Task: estimate the optB88-vdW result for the point defect La_Nb in L12 Ru3Nb (site fraction 1/8).
Answer: density of states N(E) averaged over approximately E_F ± 0.4 eV 1.147 states/eV per atom

Q: What does r2SCAN meta-GGA give for the (100) surface of Nb2Ir2In (P4/mbm) (11.5 Å film)?
A: The surface energy per unit area is 2.36 J/m2.

Task: estimate the r2SCAN meta-GGA result for the point defect V_W^{0} (12-fold site) in a sheet of WSTe (36-atom host supercell).
Answer: ionization potential (IP) 4.97 eV

Q: What does r2SCAN meta-GGA give for the point defect V_Ni^{0} (site 2 of 3) in Ni3PdN (#12) (30 atoms per supercell, pure elements as reference)?
A: The defect formation energy is 0.62 eV.

Task: estimate the DFT (PBEsol) result for Cd2SeTe (#122).
Answer: formation energy -0.46 eV per atom

Q: What does r2SCAN meta-GGA give for GaZnFe4 (110) (#12) (7.0-Å-thick slab)?
A: The average nearest-neighbor distance is 2.479 Å, the film thickness (nucleus to nucleus) is 5.713 Å and the shortest interatomic distance is 2.453 Å.

Task: estimate the r2SCAN meta-GGA result for AlGa3Ca2 (010) (#8) (6.7-Å-thick slab).
Answer: average nearest-neighbor distance 2.790 Å, film thickness (nucleus to nucleus) 5.012 Å and shortest interatomic distance 2.597 Å

Q: What does MS-B86bl give for the point defect Se_In in zinc-blende InP (#216) (site fraction 1/16)?
A: The net spin magnetisation per cell is 1 Bohr magnetons and the highest spin magnetic moment among all atomic sites is 0.222 Bohr magnetons.

Task: estimate the DFT (PBEsol) result for Fe4ZrHf3 (110) (#123) (4.4-Å-thick slab).
Answer: surface energy per unit area 2.21 J/m2

Q: What does DFT (PBEsol) give for Cu3Ni2Mg (0001) (#166) (18.8-Å-thick slab)?
A: The vacuum work function is 4.25 eV.

Q: What does MACE-MPA-0 (machine-learned potential) give for ZnIrMnTi (#216)?
A: The formation energy is -0.42 eV per atom.

Q: What does DFT (PBEsol) give for Sn4Au (110) (#88) (4.4-Å-thick slab) (remark: doubtful)?
A: The density of states N(E) averaged over approximately E_F ± 0.2 eV is 0.438 states/eV per atom.